Compound & Symmetry & Functional & Average DOS within approximately ±0.4 eV of the Fermi level [states/eV per atom] \\
\hline
cubic Sr3MgO & Pm-3m, No. 221 & r2SCAN & 0.671 \\